First-principles data

Compound  Symmetry  System  Theory  Result
Ca6Al7O16F  I-42d, No. 122  -  Boltzmann equation in r2SCAN  off-diagonal fraction κ_OD/κ_L at room temperature (BTE, r2SCAN) 55.94 %; mean fractional phonon linewidth ⟨Γ/ω⟩ at room temperature from r²SCAN 4.1 %
A15 Mo3Ir  -  -  PBEsol, Reuss's bound at 300 K  bulk modulus in the Reuss approximation at room temperature calculated with the PBEsol functional 294.5 GPa
Sr2SbH  P4/nmm, No. 129  (111)-oriented surface  r2SCAN+rVV10  specific surface energy 0.7 J/m²
Ba3GeO5  I4/mcm, No. 140  -  r2SCAN  modulus of elasticity in shear 39 GPa; elastic modulus (E) 101 GPa